Computed values

r²SCAN+rVV10 gives Fe substituting for Ru (site 3 of 3) in MgY6Ru5 (C2/m) (1 in 10) (remark: doubtful: it includes the strain energy of another functional's geometry) an energy of substitution of 1.06 eV.
LDA gives the point defect Si(In) (site 2 of 3) in triclinic In3Al3P5As (P1, triclinic) (site fraction 1/6) (remark: doubtful: it includes the strain energy of another functional's geometry) an energy of substitution of 0.93 eV.